{"compound": "w-AlN", "system": "osmium on the aluminum site, charge 0, spin 1/2, about Cs symmetry, nucleus: N with 3 Al at 1.86 to 1.88 Å and 1 Os at 2.00 Å, 2.0 Å from the atom with the most spin", "method": "r2SCAN on HSE06 geometries", "remark": "in a test radical the isotropic part was over 25% off the all-electron value", "¹⁴N Fermi contact hyperfine constant [MHz]": 4.09, "¹⁴N dipolar HFCC A_dip (A∥ = A_iso + 2A_dip) [MHz]": 3.61}